DFT results

LAK + Boltzmann transport with a constant mean free path run on CaNi2Si2 in I4/mmm, r2SCAN structure (remark: the same calculation in r2SCAN missed its lab check) finished: apparent carrier density from the size of the mean Hall coefficient at 295 K = 13.4 ×10²² cm⁻³, Hall mobility at 295 K per nm of mean free path = 0.489 cm²/(V s)
scalar-relativistic LDA run on neutral Si atom interacting with a neutral Sb atom in vacuum, lowest potential curve found, separated-atom asymptote set to zero (remark: not checked against measurements; the basis may hold a barely bound electron too tightly) finished: interaction energy (0.4 Å apart) = 2482.1 eV
r2SCAN+rVV10 run on amorphous-state AlOF, top Al atom (originally bonded to 4 F and 2 O) carrying 3 NMe2 (the surface has 3 F fewer), for a reconstructed variant of the surface, lateral cell area 1.39 nm² (remark: a state may be metastable; one site of one small amorphous model) finished: Bader charge of the Al atom = 2.55 e, total Bader charge of the ligands = -2.43 e, outward displacement of the Al atom = 0.34 Å, length of the Al atom's shortest bond to the surface = 1.88 Å, number of the Al atom's remaining bonds to the surface = 3
HSE06 (partly with r2SCAN force constants) + T-matrix and Boltzmann transport run on MgO (magnesium monoxide), Zn on the Mg site (Zn_Mg), neutral point defects, number density 1·10²⁰ cm⁻³ (remark: the same calculation in r2SCAN missed its lab check) finished: reduction of the lattice thermal conductivity at 300 K = 15 %, added thermal resistivity at 300 K = 3.2 m K/kW